DFT results

DFT (r2SCAN) predicts that tetragonal Ga3Pd4Ca2Ge (P-4m2) has a DOS at E_F of 0.53 per eV per atom.